With DFT (r2SCAN), we obtain for the (211) surface of Hg4SeS3 (P-43m) a surface energy per unit area of 0.22 J/m^2.

With DFT (PBEsol), we obtain for the (221) surface of TaGa2Si (Cmmm) (remark: perhaps lowered by a distortion) a surface energy per unit area of 0.85 J/m^2.

Calculations on the (201) Ge3SiO8 surface (C2/m) with DFT (r2SCAN) yield a surface energy per unit area of 1.19 J/m^2.

With DFT (r2SCAN), we obtain for the (110) AgMnS2 surface (I-42d) a surface energy per unit area of 0.51 J/m^2.

Calculations on the (001) Sc2TaNb20S40 surface (P-1) with DFT-LDA yield a surface energy per unit area of 0.59 J/m^2.

With DFT (r2SCAN), we obtain for the (100) Y2Co3Al9 surface (Cmcm) (NSP calculation) a surface energy per unit area of 1.76 J/m^2.

With DFT (r2SCAN), we obtain for the (20-1) Ni8In3GaN2 surface (P2_1/m) (NSP calculation) a surface energy per unit area of 1.23 J/m^2.

With DFT (r2SCAN), we obtain for the (331) CsVN2 surface (Fd-3m) (remark: may be polar) a surface energy per unit area of 1.29 J/m^2.

With r²SCAN+rVV10, we obtain for the (0001) surface of HgWSe2 (P-6m2) a surface energy per unit area of 0.24 J/m^2.

With DFT (r2SCAN), we obtain for the (110) Hg4Ge23 surface (Pm-3n) a surface energy per unit area of 0.95 J/m^2.

Calculations on the (111) Fe6Ga2N surface (Fm-3m) with DFT (r2SCAN) yield a surface energy per unit area of 1.62 J/m^2.

With DFT (r2SCAN), we obtain for the (1-10) Cs2Ga2TeSe3 surface (P1) a surface energy per unit area of 0.09 J/m^2.